Relaxed structures from a DFT study of the aqueous cleavage of the Si-O bond of Si(CH3)(OH)2-OSiH3 (a cluster model of a low-k organosilicate) by HF; 1 further explicit water

They can include metastable forms and fragments. Learned potentials proposed many of the starting structures.

The reactants' complex (1 C, 1 F, 11 H, 4 O and 2 Si atoms, singlet), relaxed in B3LYP-D4 in a continuum of water:
19
pbc="F F F"
C 1.377 1.261 -2.225
Si 0.355 0.446 -0.936
O 0.598 -1.203 -0.86
O -1.229 0.759 -1.246
O 0.757 0.948 0.562
Si 0.561 0.944 2.194
F -2.836 -0.674 0.535
O -1.152 -2.385 0.907
H 1.188 2.347 -2.239
H 1.14 0.858 -3.222
H 2.449 1.098 -2.03
H 0.535 -1.711 -1.684
H -0.416 -2.082 0.32
H 0.825 -0.413 2.732
H -0.824 1.347 2.54
H 1.523 1.908 2.775
H -1.9 0.332 -0.675
H -2.162 -1.405 0.742
H -0.79 -2.374 1.809

The products' complex (1 C, 1 F, 11 H, 4 O and 2 Si atoms, singlet), relaxed in B3LYP-D4 in a continuum of water:
19
pbc="F F F"
C -2.727 0.37 2.355
Si -1.127 0.132 1.49
O -0.899 -1.44 1.112
O -1.002 1.125 0.201
O 0.921 0.422 -1.546
Si 1.952 1.261 -2.536
F 0.077 0.545 2.516
O 1.267 -2.029 -0.486
H -2.771 -0.248 3.267
H -2.857 1.424 2.644
H -3.566 0.084 1.701
H -0.129 -1.709 0.557
H -0.298 0.944 -0.474
H 1.345 2.599 -2.714
H 3.297 1.389 -1.92
H 2.09 0.586 -3.851
H 1.137 -0.498 -1.245
H 1.192 -2.797 -1.076
H 2.096 -2.162 0.003

An intermediate (1 C, 1 F, 11 H, 4 O and 2 Si atoms, singlet), relaxed in B3LYP-D4 in a continuum of water:
19
pbc="F F F"
C 2.429 -0.232 0.168
Si 0.862 0.632 -0.358
O -0.276 1.16 0.947
O 0.549 1.039 -1.957
O -0.125 -0.777 -0.45
Si -1.305 -1.356 -1.412
F 1.526 2.222 -0.074
O -2.177 -0.227 1.925
H 2.521 -1.22 -0.308
H 3.328 0.361 -0.056
H 2.404 -0.395 1.259
H -0.14 1.996 1.421
H -1.9 -1.134 2.135
H -2.38 -0.356 -1.654
H -0.781 -1.794 -2.733
H -1.914 -2.537 -0.746
H 0.912 1.896 -2.222
H -1.028 0.586 1.351
H -2.504 0.137 2.764
